Calculated properties

When Ti4AsInN2 (P-6m2) is calculated with PBEsol, the volume is 13.3 Å³ per atom.

When tetragonal Br1 O4 Sc3 (P4/mmm, no. 123) is calculated with rMS-RPBEl, the computed bandgap is 2.25 eV.

When AgInSe2O8 (C2/m) is calculated with PBEsol, the K_0 is 39 GPa.

We ran vdW-DF3-opt1 on CaAgGa3 (I-4m2) (on the lattice of CaMgGa3) and found that its density of electronic states g(E) within roughly 0.2 eV on either side of the Fermi level is 0.368 states/eV per atom.

When tetragonal Ge2 La1 Pd1 Si1 (I4mm, no. 107) ((100) biaxial strain, ε = +1%) is calculated with PBEsol (remark: doubtful), the strain energy E_s is 1.109 meV atom⁻¹.

We ran HSE06 on W2IrNi (Pmm2) (+3% uniaxial strain along [100], other dimensions held) (remark: without LO-TO splitting) and found that its top zone-centre optical mode is 219 cm-1.

When trigonal C1 Si3 (P3m1, no. 156) is calculated with r2SCAN+rVV10, the computed bandgap is 0.00 eV.

We ran r²SCAN on tetragonal Al1 N3 Sc2 (I4/mmm, no. 139) (+2.25% strain along the [001] axis, no transverse cell relaxation) and found that its strain energy E_s is 5.910 meV atom⁻¹ and its uniaxial stress (+ tensile, − compressive) is 8.005 GPa.

We ran PET-OMat-S (machine-learned potential) on rhombohedral Al2 Cu1 Ti1 (R3m, no. 160) and found that its lowest optical phonon frequency at Γ (imaginary shown as negative) is 102.5 cm-1.

We ran HSE06 on Zr2MoMg (P4/mmm) (remark: doubtful: it includes the strain energy of another functional's geometry) and found that its E_f is -0.01 eV per atom.

When tetragonal Fe1 Ge1 K2 Te4 (I-42m, no. 121) is calculated with LDA, the computed bandgap is 0.00 eV.

We ran rVV10 on monoclinic C2 Fe1 N2 S2 (C2/m, no. 12) (uniaxial [100] strain of +1.5%) (remark: not the ground state) and found that its net magnetic moment μ is 0.57 μ_B/atom.

We ran MN15-L on rhombohedral Mg1 Se2 (R-3m, no. 166) ((0001) biaxial strain, ε = +2.4%) and found that its computed minimum vertical band gap is 1.383 eV.

When trigonal Ca1 Ni2 Pd1 Zn2 (P-3m1, no. 164) is calculated with PBEsol+DMFT, the largest long-lived d-shell local moment in the paramagnetic state is 0.043 Bohr magnetons, the largest instantaneous d-shell magnetic moment is 0.863 Bohr magnetons and the quasiparticle mass enhancement is 1.163.

When rhombohedral As1 In1 O3 (R3m, no. 160) is calculated with PBEsol, the directionally averaged hole effective mass (harmonic mean) is 2.134 mₑ, the VRH shear modulus G is 22.79 GPa, the Hill Young's modulus E_H is 62.60 GPa, the elastic stiffness constant C11 is 155.8 GPa and the elastic stiffness constant C12 is 104.4 GPa.

When rhombohedral Ce1 La1 Ni2 O6 (R32, no. 155) is calculated with MS0, the volume is 11.1 Å³ per atom.